compound  symmetry  case  functional  remark  workfunction [eV]  experiment
hcp Sc  -  (10-10) surface plane, 17.2 Å film  PBE  -  3.52  Sc (hcp, P63/mmc): work function 3.5 eV
Hf2TiCN2  P3m1, No. 156  (11-20) surface plane, 7.9 Å film  r2SCAN  -  3.16  -
LaNiSi  I4_1md, No. 109  (110) surface plane, 4.4 Å film  PW91  -  2.63  -
HfTiSi4  P2/c  (001) surface, 4.2 Å film  PBE  doubtful  3.65  -